First-principles data

BaCdBiF, slab model of the (100) surface, with a thickness of about 9 Å, orientation given in the ordered crystal's own axes
functional: HSE06
electron affinity: 2.19 eV

SrSiAs2, (110) film, about 10 Å thick (on the ordered crystal's own axes), with P for the outermost As
functional: r²SCAN
electron affinity: 2.90 eV

LiFeAl2O6(010) slab (space group C2/m, #12), thickness t = 16.8 Å
functional: r²SCAN
remark: not the ground state
electron affinity: 5.47 eV

GaBNP (space group P3m1), (11-20) surface, 6.4 Å film
functional: HSE12s+SOC
electron affinity: 3.33 eV

Ba4SiCl4(110) slab (space group C2/m, #12), thickness t = 13.2 Å
functional: r2SCAN+D3(BJ)-ATM
electron affinity: 1.88 eV

CsMgBr3(10-10) slab (space group P63/mmc, #194), thickness t = 13.1 Å
functional: PBEsol+D3(BJ)
electron affinity: 1.13 eV

KNa2Sb(110) slab (space group Fm-3m, #225), thickness t = 8.2 Å
functional: PBEsol
electron affinity: 3.11 eV
measured: KNa2Sb (Fm-3m): electron affinity = 1 eV

MgHg2SSe2 (space group Cmc21), (100) surface, 12.7 Å film
functional: PBEsol
electron affinity: 4.70 eV